DFT results

r²SCAN predicts that Na2ZrSe2S in C2/m has an energy spacing of the two uppermost valence bands of 0.03 eV.
r²SCAN gives HfSi2O6 in C2/c, no. 15 an incompressibility K of 105 GPa.